First-principles data

aqueous reaction Si(OH)(NH2)2(N(SiH3)2) + H3PO4 → Si(OH)(NH2)2(OP(O)(OH)2) + SiH3(NHSiH3), undissociated molecules at 1 mol/L in pure water, no explicit solvent | DLPNO-CCSD(T)/CBS//B3LYP-D4 plus ωB97M-V/SMD solvation (remark: checked against only a few measurements) | G(products) − G(reactants) at 25 °C -63.5 kJ/mol
HBr + Al(OH)2(SbH2)(H2O) reaction yielding AlBr(OH)2(H2O) + SbH3 in water, undissociated molecules at 1 mol/L in pure water, no explicit solvent | PBE0-D3(BJ)/SMD//B3LYP-D4 (remark: checked against only a few measurements) | G(products) − G(reactants) at 25 °C -114.2 kJ/mol
the aqueous reaction H2O + Y(OH)2(OYF(OH)(H2O))(H2O) → YF(OH)2(H2O) + Y(OH)3(H2O), undissociated molecules at 1 mol/L in pure water, no explicit solvent | LC-ωPBE-D3(BJ)/SMD//B3LYP-D4 (remark: checked against only a few measurements) | G(products) − G(reactants) at 25 °C 43.6 kJ/mol
CH3C(O)OOH + Si(OH)(NH2)(SiH3)2 reaction yielding CH3COOH + Si(OH)(NH2)(SiH3)(OSiH3) in water, undissociated molecules at 1 mol/L in pure water, no explicit solvent | ωB97M-V/C-PCM//B3LYP-D4 (remark: checked against only a few measurements) | G(products) − G(reactants) at 25 °C -543.3 kJ/mol
aqueous reaction H3PO4 + Nb(O)(OH)2(NHNb(O)(OH)2) → P(O)(OH)2(ONb(O)(OH)2) + Nb(O)(OH)2(NH2), undissociated molecules at 1 mol/L in pure water, no explicit solvent | DLPNO-CCSD(T)/CBS//B3LYP-D4 plus ωB97M-V/SMD solvation (remark: checked against only a few measurements) | G(products) − G(reactants) at 25 °C -80.7 kJ/mol
CH3C(O)OOH + SiF3(GeH3) reaction yielding CH3COOH + SiF3(OGeH3) in water, undissociated molecules at 1 mol/L in pure water, no explicit solvent | ωB97M-V/C-PCM//B3LYP-D4 (remark: checked against only a few measurements) | G(products) − G(reactants) at 25 °C -468.8 kJ/mol
aqueous reaction Si(CH3)3(NHSi(NH2)3) + H3PO4 → Si(CH3)3(NH2) + Si(NH2)3(OP(O)(OH)2), undissociated molecules at 1 mol/L in pure water, no explicit solvent | LC-ωPBE-D3(BJ)/SMD//B3LYP-D4 (remark: checked against only a few measurements) | G(products) − G(reactants) at 25 °C -79.7 kJ/mol
aqueous reaction SiF2(NH2)(N(SiH3)2) + H3PO4 → SiF2(NH2)(OP(O)(OH)2) + SiH3(NHSiH3), undissociated molecules at 1 mol/L in pure water, no explicit solvent | DLPNO-CCSD(T)/CBS//B3LYP-D4 plus ωB97M-V/SMD solvation (remark: checked against only a few measurements) | G(products) − G(reactants) at 25 °C -29.4 kJ/mol
aq. reaction forming Nb(O)F(OH)2 plus Nb(O)(OH)3 from HF plus Nb(O)(OH)2(ONb(O)(OH)2), undissociated molecules at 1 mol/L in pure water, no explicit solvent | DLPNO-CCSD(T)/CBS//B3LYP-D4 plus ωB97M-V/SMD solvation (remark: checked against only a few measurements; the continuum hydrates HF too weakly) | G(products) − G(reactants) at 25 °C -17.0 kJ/mol
SiF2(NHSiH3)2 + H2O reaction yielding SiH3(NH2) + SiF2(OH)(NHSiH3) in water, undissociated molecules at 1 mol/L in pure water, no explicit solvent | DLPNO-CCSD(T)/CBS//B3LYP-D4 plus ωB97M-V/SMD solvation (remark: checked against only a few measurements) | G(products) − G(reactants) at 25 °C -32.8 kJ/mol
HF + SiF3(SiH2OH) reaction yielding SiHF3 + SiH2F(OH) in water, undissociated molecules at 1 mol/L in pure water, no explicit solvent | ωB97M-V/SMD//B3LYP-D4 (remark: checked against only a few measurements; the continuum hydrates HF too weakly) | G(products) − G(reactants) at 25 °C -162.9 kJ/mol | reaction electronic energy -156.6 kJ/mol
aq. reaction forming HfCl(OH)3 plus Zr(OH)4 from HCl plus Zr(OH)3(OHf(OH)3), undissociated molecules at 1 mol/L in pure water, no explicit solvent | r2SCAN-D4/SMD//B3LYP-D4 (remark: checked against only a few measurements) | G(products) − G(reactants) at 25 °C -37.9 kJ/mol
Si(OH)3(CH2NH2) + H2O reaction yielding CH3(NH2) + Si(OH)4 in water, undissociated molecules at 1 mol/L in pure water, no explicit solvent | ωB97M-V/SMD//B3LYP-D4 (remark: checked against only a few measurements) | G(products) − G(reactants) at 25 °C -118.0 kJ/mol | reaction electronic energy -107.4 kJ/mol
HF + SiH2(OH)(GeH3) reaction yielding SiH2F(OH) + GeH4 in water, undissociated molecules at 1 mol/L in pure water, no explicit solvent | ωB97M-V/SMD//B3LYP-D4 (remark: checked against only a few measurements; the continuum hydrates HF too weakly) | G(products) − G(reactants) at 25 °C -136.2 kJ/mol | reaction electronic energy -130.7 kJ/mol
the aqueous reaction HF + GeHF3 → GeF4 + H2, undissociated molecules at 1 mol/L in pure water, no explicit solvent | LC-ωPBE-D3(BJ)/SMD//B3LYP-D4 (remark: checked against only a few measurements; the continuum hydrates HF too weakly) | G(products) − G(reactants) at 25 °C 16.3 kJ/mol
reaction Si(CH3)3(OSi(OH)3) + HCl → SiCl(CH3)3 + Si(OH)4 in aqueous solution, undissociated molecules at 1 mol/L in pure water, no explicit solvent | ωB97M-V/C-PCM//B3LYP-D4 (remark: checked against only a few measurements) | G(products) − G(reactants) at 25 °C -2.7 kJ/mol
H2O2 + InCl2(SbH2)(H2O) reaction yielding H2O + InCl2(OSbH2)(H2O) in water, undissociated molecules at 1 mol/L in pure water, no explicit solvent | LC-ωPBE-D3(BJ)/SMD//B3LYP-D4 (remark: checked against only a few measurements) | G(products) − G(reactants) at 25 °C -289.7 kJ/mol
HF + SiF2(NHSiH3)2 reaction yielding SiF3(NHSiH3) + SiH3(NH2) in water, undissociated molecules at 1 mol/L in pure water, no explicit solvent | r2SCAN-D4/SMD//B3LYP-D4 (remark: checked against only a few measurements; the continuum hydrates HF too weakly) | G(products) − G(reactants) at 25 °C -60.8 kJ/mol
HCl + SiH2(GeH3)2 reaction yielding SiH2Cl(GeH3) + GeH4 in water, undissociated molecules at 1 mol/L in pure water, no explicit solvent | r2SCAN-D4/SMD//B3LYP-D4 (remark: checked against only a few measurements) | G(products) − G(reactants) at 25 °C -64.9 kJ/mol
aq. reaction forming H3PO4 plus Si(OH)4 from H2O plus Si(OH)3(OP(O)(OH)2), undissociated molecules at 1 mol/L in pure water, no explicit solvent | ωB97M-V/SMD//B3LYP-D4 (remark: checked against only a few measurements) | G(products) − G(reactants) at 25 °C -7.4 kJ/mol | reaction electronic energy 11.2 kJ/mol
HF + GeH3(OH) reaction yielding H2O + GeH3F in water, undissociated molecules at 1 mol/L in pure water, no explicit solvent | r2SCAN-D4/SMD//B3LYP-D4 (remark: checked against only a few measurements; the continuum hydrates HF too weakly) | G(products) − G(reactants) at 25 °C -32.0 kJ/mol
CH3C(O)OOH + SiHF2(GeH3) reaction yielding CH3COOH + SiF2(OH)(GeH3) in water, undissociated molecules at 1 mol/L in pure water, no explicit solvent | ωB97M-V/SMD//B3LYP-D4 (remark: checked against only a few measurements) | G(products) − G(reactants) at 25 °C -455.9 kJ/mol | reaction electronic energy -464.6 kJ/mol
H2O + Ga(OH)2(PH2)(H2O) reaction yielding PH3 + Ga(OH)3(H2O) in water, undissociated molecules at 1 mol/L in pure water, no explicit solvent | ωB97M-V/SMD//B3LYP-D4 (remark: checked against only a few measurements) | G(products) − G(reactants) at 25 °C -19.5 kJ/mol | reaction electronic energy -0.2 kJ/mol
aqueous reaction between Si(OH)3(OAl(OH)2(H2O)) and H3PO4 that yields P(O)(OH)2(OAl(OH)2(H2O)) plus Si(OH)4, undissociated molecules at 1 mol/L in pure water, no explicit solvent | PBE0-D3(BJ)/SMD//B3LYP-D4 (remark: checked against only a few measurements) | G(products) − G(reactants) at 25 °C -22.6 kJ/mol